Computed values

crystal & case & functional & remark & result \\
\hline
amorphous Se-Sb-Sn (33 at.% Sb and 15 at.% Sn, balance Se) & - & r²SCAN with HSE06's shift & a learned potential made the glass & refractive index at 1550 nm 3.882 \\
amorphous Sn65In21Ga9Zn5 oxide & - & r2SCAN meta-GGA & a learned potential made the glass & static dielectric constant 14.293 \\
amorphous TeO$_2$ & Al atom occupying a Te site, average over sites & HSE06 hybrid DFT & this method missed its lab check; a learned potential made the glass; only 1 of 6 sites gave a value & vertical level above valence band (charge 0 to -1) 2.65 eV; vertical level below conduction band (charge 0 to -1) 1.26 eV \\
amorphous Si-K-P-Na-O (cation ratio Si:K:P:Na = 50:30:15:5) & - & r²SCAN+rVV10 & a learned potential made the glass & harmonic heat capacity (500 K) 0.920 J/(g K); harmonic heat capacity (600 K) 0.970 J/(g K) \\